At the r2SCAN ΔSCF on r2SCAN+rVV10 geometries level, a surface Pd atom (bonded to H and 9 Pd, and to Si of the adsorbate; 0.1 Å above the adsorbate-free surface's top heavy atom) beside reacted SiH4 (split into SiH (on Pd) and 3 × H (on Pd)) on bare Pd(111) (coverage 0.95 per nm²) (remark: its lab check passed, but had no case like this; other products may be lower) shows a Pd 3d5/2 core-level binding energy (CLBE, Fermi-level reference, aligned to one measured peak) of 336.11 eV, a Pd 3d5/2 chemical shift referenced to the substrate's own Pd 3d5/2 line of 1.03 eV, a ΔBE_initial(Pd 3d5/2) vs. substrate peak of 0.42 eV and a final-state contribution to the Pd 3d5/2 core-level shift relative to the substrate peak of 0.61 eV.